Crystal	Symmetry	Functional	Result
B4 C15 Si12	I-43m, no. 217	HSE06	calculated bandgap energy 0.7 eV
Nb2 Se4 Sr1(11-1) surface	P2_1/m, no. 11	r2SCAN+rVV10	specific surface energy 0.8 J m-2
Na1 O12 Sr5 Zn6(001) surface	Pmn2_1, no. 31	r2SCAN	specific surface energy 1.0 J m-2
Co3 Fe13	P4/mmm, no. 123	r2SCAN	calculated bandgap energy 0.0 eV
Bi4 Ge2 Te5	R-3m, no. 166	r2SCAN+D4	magnetic moment 0.0 μB/atom
Ca2 O6 Sn1 Ti1	P2_1/c, no. 14	r2SCAN	bulk modulus 179 GPa
Cu4 O8 Y1(001) surface	P-1, no. 2	r2SCAN	WF 6.8 eV
Ba16OTe15	Im-3m	r2SCAN+rVV10	magnetic moment 0.0 μB/atom